unsupported 6-cation-layer Hf0.5Zr0.5O2 (001) slab cleaved from the tetragonal P42/nmc phase, alternating Hf/Zr planes, 2 F substituting for each of 2 O per 26 Å² per side, indexed to a 3.6 × 3.6 × 5.2 Å cell / PBEsol on r²SCAN+rVV10 geometries (remark: not checked against measurements; it may have no barrier to the lower form; only metastable) / surface energy (mean of both faces, relative to the crystal and free HF and H2O at 0 K) -0.79 J/m² / E_rel w.r.t. bulk monoclinic P21/c, HF(g) and H2O(g) at 0 K -103.4 meV per cation
a free-standing (112) film of 8 cation layers cut from tetragonal (P42/nmc) HfO2, indexed on a 3.6 × 3.6 × 5.2 Å cell, with 3 HCl taken up on each face per 36 Å² cell / PBEsol on r²SCAN+rVV10 geometries (remark: not checked against measurements; it may have no barrier to the lower form; only metastable) / surface energy (mean of both faces, relative to the crystal and free HCl at 0 K) -0.35 J/m² / ΔE vs. bulk m-phase (P21/c) and free HCl at 0 K 34.8 meV per cation